r²SCAN predicts that a neutral mercury-on-tellurium antisite defect (4-fold site) in HgZn$_2$Te$_3$ [C2] (24-atom supercell) has a calculated widest gap in the density of states around E$_F$ of 0.387 eV and a calculated HOMO-LUMO gap of 0.000 eV.